First-principles data

Q: What does DFT (r2SCAN) give for monoclinic Zn$_{3}$PI$_{3}$ (Pm) (ε_[100] = -3.6%, uniaxial) (remark: without LO-TO splitting)?
A: The ω$_{max}$(Γ) is 384 cm⁻¹.

Task: estimate the DFT (r2SCAN) result for Ni3Sn-type LaAl3 (P63/mmc).
Answer: ρ(300 K) 25 μΩ cm